Calculated properties

Task: estimate the optB86b-vdW on r2SCAN geometries result for a Cr-for-Mo substitution in Mo3Al intermetallic in Pm-3n (remark: not checked against measurements).
Answer: heat of solution of chromium (references: bulk Cr and bulk Mo) 0.45 eV

Task: estimate the optB86b-vdW on r2SCAN geometries result for a Fe-for-Si substitution in trimolybdenum silicide in Pm-3n (remark: not checked against measurements).
Answer: heat of solution of iron (references: bulk Fe and bulk Si) 1.53 eV